1. spinel Mg2GeO4, -1% (001) biaxial strain: PET-OMat-S (machine-learned potential) energy relative to the unstrained cell 1.873 meV/atom, mean in-plane stress, positive in tension -2.921 GPa
2. LaInGaAl2 [Cmcm]: DFT (PBEsol) formation energy -0.4 eV/atom
3. KLi2VSe4 [I-42m]: PET-MAD-S 1.6+D3(BJ) (machine-learned potential) elastic constant C44 10.36 GPa, highest zone-centre vibration of the computed cell 374.9 cm⁻¹, Poisson's ratio (Hill average) 0.315, longitudinal speed of sound in a polycrystal 3.504 km/s, transverse speed of sound in a polycrystal 1.823 km/s, elastic Debye temperature 208.2 K
4. Zn3Al5 [Cmmm]: DFT (PBEsol) lowest optical phonon at the zone centre (negative if imaginary) 84.64 cm⁻¹, electron-phonon coupling constant λ 0.502, electrons' mean free path at 300 K 14.69 nm